DFT results

At the r2SCAN+rVV10//rev-vdW-DF2 level, the reaction Ru(acac)3* → Ru(acac)2* + acac* on Ru(10-15) precovered with 5.9 CO per nm² (1.69 nm² cell, acac: acetylacetonate) (remark: the same calculation in rev-vdW-DF2 missed its lab check on clean surfaces' barriers) shows an activation barrier from the adsorbed reactant of 0.42 eV and an energy of the transition state less that on the clean surface, both relative to the gas of 0.99 eV.
According to optB88-vdW//rev-vdW-DF2, CH2C* → CH2* + C* on Ir(100) (remark: the same calculation in rev-vdW-DF2 missed its lab check) has an activation barrier from the adsorbed reactant of 1.45 eV.
At the rev-vdW-DF2 level, the hfac (hexafluoroacetylacetonate) H-loss step Rh(hfac)(CO)2* → Rh(CF3C(O)CC(CF3)O)(CO)2* + H* on Rh(211) precovered with 11.2 B per nm² (1.78 nm² cell, hfac: hexafluoroacetylacetonate) (remark: this method missed its lab check on clean surfaces' barriers; the surface itself rearranges) shows an activation barrier from the adsorbed reactant of 0.99 eV and an energy of the transition state relative to the gas-phase reactant of -2.28 eV.